Calculated properties

1. L12-ordered PtFe3: AM05 local spin moment on Fe 2.13 μB, local spin moment on Pt 0.04 μB; vs lab value: ordered moment = 2.7 μB (ordered fcc, for Fe), ordered moment = 0.5 μB (Cu3Au type, for Pt, 4.2 K, atomically ordered)
2. spinel ferrous chromite: RPBE isotropic modulus of rigidity 66.3 GPa, Young's modulus of a randomly oriented polycrystal 175 GPa, effective isotropic Poisson ratio 0.321, elastic modulus C11 226 GPa, elastic modulus C12 131 GPa, elastic modulus C13 131 GPa; vs lab value: shear modulus = 104.9 GPa (chromite, spinel, single crystal, 298 K), C11 = 322.5 GPa (chromite, single crystal, 298 K), C12 = 144 GPa (chromite, spinel, single crystal, 298 K)